1. diamond cubic Si, interstitial zirconium diffusion, path: the lowest for long-range travel, charge +1: HSE06 hybrid DFT (remark: a change of spin could lower the barrier) migration energy ΔE$_m$ 2.58 eV
2. amorphous 2:2:1 indium-gallium-zinc oxide, O atom (bonded to 2 In and 1 Ga at 1.86 to 2.23 Å), defect-free, quenched sample 4: r2SCAN meta-GGA (remark: such values missed their lab check; a learned potential made the glass) ¹⁷O NMR quadrupolar coupling parameter C_Q 5.67 MHz, electric field gradient asymmetry parameter 0.58
3. Cu2O [Pn-3m], Al on Cu's site, with the pure elements as reservoirs: r²SCAN with HSE06 band edges (remark: not checked against measurements) defect formation energy at mid-gap -0.93 eV, lowest-formation-energy charge state at midgap 1 e
4. MeOH adsorbed on a free monolayer of MoS2, with one top S in 16 missing, coverage 0.72 per nm², intact: r²SCAN+rVV10 (remark: not checked against measurements) adsorption energy (negative if bound) -0.32 eV
5. amorphous In-Ga-Zn oxide (In:Ga:Zn = 2:1:1), 12 O atoms (those within 4 Å of the defect) at an O vacancy (charge 0; the missing O was bonded to 2 In, 1 Ga and 1 Zn; nearest metals Zn at 1.4 Å, In at 2.3 Å, In at 2.4 Å, Ga at 2.4 Å and Zn at 3.5 Å): r2SCAN meta-GGA (remark: not checked against measurements; a learned potential made the glass; it may ionize in a larger cell) mean initial-state chemical shift in O 1s binding energy with respect to the same sites in the defect-free host 0.12 eV
6. an isolated pair of neutral He and Ta atoms, lowest electronic state found, spin-unrestricted: scalar-relativistic PBE0 (remark: unlike r2SCAN's) excess of α over β electrons at an interatomic distance of 0.8 Å 1, excess of α over β electrons at an interatomic distance of 1.6 Å 3, excess of α over β electrons at an interatomic distance of 1.8 Å 3
7. Sn at the Cu/TiN coincidence phase boundary with (111) planes facing each other and Ti-terminated TiN, substituting on the most compressed Cu site, one solute atom per 0.66 nm², matched at 4:3 surface cells, rotated by 30°, TiN strained by -2.4% and -2.4%: r2SCAN meta-GGA (remark: not checked against measurements; an idealized interface, with no sites tried inside the TiN) ΔE$_{seg}$ (bulk Cu substitutional reference, negative = exothermic segregation) -0.02 eV
8. atomic H(ads) layer on ZrSi$_2$(021) (Si-term., c < a < b), 0.92 nm² cell: optB88-vdW//rev-vdW-DF2 (remark: not checked against measurements) E$_{form}$ per adsorbate (mean, 1.1 nm⁻², H$_2$(g) reference) -0.54 eV, E$_{form}$ per adsorbate (mean, 4.4 nm⁻², H$_2$(g) reference) -0.39 eV, E$_{form}$ per adsorbate (mean, 6.6 nm⁻², H$_2$(g) reference) -0.29 eV, E$_{form}$ per adsorbate (mean, 8.7 nm⁻², H$_2$(g) reference) -0.23 eV, E$_{form}$ per adsorbate (mean, 13.1 nm⁻², H$_2$(g) reference) -0.19 eV, E$_{form}$ per adsorbate (mean, 17.5 nm⁻², H$_2$(g) reference) -0.13 eV
9. ScSi [Cmcm], (021) surface, outer planes as cut: Si/Si/Sc/Sc at depths of 0.0/0.5/1.6/1.8 Å, axes: 4.0 × 9.9 × 3.7 Å: optB88-vdW//rev-vdW-DF2 (remark: not checked against measurements) surface energy (at mid-range chemical potentials) 2.07 J/m^2
10. bixbyite In$_2$O$_3$ [Ia$\bar{3}$], (N$_{\mathrm{O}}$–Sn$_{\mathrm{In}}$) defect complex, charge 0, on the In site with 6 O at 2.18 Å, atom: In with 1 N at 2.12 Å and 5 O at 2.17 to 2.27 Å, 2.1 Å from the defect: HSE06 ΔSCF on r²SCAN geometries (remark: such values missed their lab check, which had only other elements) In 3d core-level shift relative to the same site in the perfect crystal -0.32 eV, In 3d core-level shift with respect to the site-averaged pristine bulk value -0.31 eV
11. single Rh adatom at an Ni-substituted B-type step of Rh(111), with every second edge atom replaced by Ni: r²SCAN+rVV10 (remark: this method missed its lab check on metal adatoms; functionals disagree on its spin; the slab's magnetism may be an artefact; the added element's arrangement is assumed) adatom binding energy at the foot of the step, relative to the free atom (negative if bound) -5.119 eV
12. gaseous IrF3(NH2), name: amidotrifluoroiridium: B2GP-PLYP-D3(BJ)//ωB97X-D3(BJ) (remark: not checked against measurements; a ground state's spin is unsure) adiabatic ionization energy 10.44 eV